Computed values

Ir_4 cluster on TiN(111) with NH at 100% of the next-layer N sites, unreacted adsorbed state
functional: RPBE
remark: the same calculation in r2SCAN+rVV10 missed its lab check; a lower flat form between the capping groups may have been missed; rests on an intact structure that is metastable against reacting with the surface; an idealized termination
energy of the heaped or upright form less the flat-lying form: -0.49 eV